Crystal, System, Functional, Remark, Result
amorphous HfO₂ surface bearing 6.7 OH groups per nm², "reaction Hf(NMe2)4 → HfC8H24N4(H)* (in which the surface's O-H bond parts, with what it took from the surface in brackets; Hf(NMe2)4 = tetrakis(dimethylamido)hafnium) at a full inhibitor layer of (dimethylamino)dimethyl(3,3,3-trifluoropropyl)silane (bound by SiMe2(C2H4CF3)(NMe2) + H* → SiC5H10F3* + C2H7N; 1.7 per nm²), cell footprint 1.19 nm²", r2SCAN+rVV10, "not checked against measurements; a product has no bond to the surface, and might desorb; one patch of a glass that a learned potential made", E(adsorbed products) − E(separated reactants) -0.33 eV
amorphous SiO₂ surface bearing 4.1 OH groups per nm², "dicarbonyl(methylcyclopentadienyl)(nitrosyl)molybdenum adsorbed on a full inhibitor layer of acetic acid (bound by AcOH + OH* → C2H3O2* + H2O; 3.4 per nm²), less one molecule per cell,, A = 1.45 nm², P = 10 Pa", transition-state theory on rev-vdW-DF2//r2SCAN+rVV10, not checked against measurements; one patch of a glass that a learned potential made; the slab has a lower form; with estimated vibrations, "log10(equilibrium coverage) of the molecularly adsorbed species at 250 °C, as a fraction of sites and with reactions neglected -8.8"
clean TiN(100) surface, "tricarbonyl(trimethylenemethane)ruthenium adsorbed on a full inhibitor layer of 1,3-diisopropylimidazol-2-ylidene (bound by IiPr → C9H15N2* + ½ H2; 1.7 per nm²), less one molecule per cell,, cell footprint 1.78 nm²", transition-state theory on rev-vdW-DF2//r2SCAN+rVV10, not checked against measurements; with estimated vibrations, Arrhenius activation energy for molecular desorption (250 °C) 0.99 eV; log10 of the molecular desorption rate constant in s⁻¹ at 150 °C 7.9; log10 of the molecular desorption rate constant in s⁻¹ at 250 °C 10.2; log10 of the molecular desorption rate constant in s⁻¹ at 350 °C 11.7
"Cu (111), bare", "reaction Ru(EtCp)2 → C14H17Ru* + H* (by C-H scission; Ru(EtCp)2 = bis(ethylcyclopentadienyl)ruthenium) at a full inhibitor layer of thiophene (bound by thiophene → C4H3S* + ½ H2; 4.7 per nm²), cell footprint 1.48 nm²", rev-vdW-DF2//r2SCAN+rVV10, "not checked against measurements; a higher saddle may lie on the way; an unconfirmed saddle; the inhibitors move aside, over an unknown barrier", "apparent barrier (transition state vs. separated reactants) 2.28 eV; ΔE‡ (from the adsorbed state) 2.94 eV; transition-state destabilization by the inhibitor (positive if raised), inhibited minus uninhibited surface at their respective best sites 1.94 eV"
bare W(110), "tetrakis(dimethylamido)hafnium adsorbed on a full inhibitor layer of imidazole (bound by imidazole → C3H3N2* + ½ H2; 6.1 per nm²), 1.48 nm² cell, gas at 10 Pa", transition-state theory on rev-vdW-DF2//r2SCAN+rVV10, not checked against measurements; with estimated vibrations, "log10(equilibrium coverage) of the molecularly adsorbed species at 250 °C, as a fraction of sites and with reactions neglected -10.5"
bare Ru(10-10), "tetrakis(dimethylamido)hafnium adsorbed, 0.92 nm² cell, gas at 10 Pa", transition-state theory on r2SCAN+rVV10, crowded by its periodic images; its electronic state is in doubt; r2SCAN+rVV10's magnetism here may be an artefact, "log10(equilibrium coverage) of the molecularly adsorbed species at 250 °C, as a fraction of sites and with reactions neglected 0.0"